Calculated properties

hexagonal Ru [No. 194], Zr substituting for Ru at the unstable stacking fault for 1/3[1-100] slip on (0001) | DFT-r2SCAN (remark: not checked against measurements; the reference site may not be converged) | ΔE_seg (site adjacent to the fault plane, nearest position, negative = segregation favored) -0.712 eV | change in fault energy per 1% of sites, estimated for a dilute random solid solution -36.1 mJ/m²
SiC [P63mc], Bi on Si's site at the quadruple Shockley stacking fault (4,4) on (0001), 4H polytype, Zhdanov numbers counted towards the Si face, charge +1 | PBEsol on rescaled r2SCAN geometries (VASP) (remark: not checked against measurements; uncertain by about 0.01 eV from the potential step across the fault) | segregation energy (on the site nearest the fault plane, negative if bound, from the bulk's hexagonal site, from the side of the polar fault on which the guest's energy is lower) 0.125 eV